crystal & space group & theory & result & expt. \\
\hline
PtGe2As4 & P2/m & the learned potential PET-MAD, at its own relaxed structure and not DFT's & volume after relaxation with a machine learning potential 22.53 Å³ per atom; ML-potential energy of formation for structures optimised with the same potential -0.252 eV atom⁻¹; ΔE_MLIP vs. competing phases (all phases MLIP-relaxed) 28 meV atom⁻¹ & - \\
Cu2GeTe3 & Imm2 & r2SCAN+rVV10 & formation energy per atom -0.1 eV atom⁻¹ & Cu2GeTe3 (phase not stated): formation enthalpy = -92 kJ/mol (298 K, EMF) \\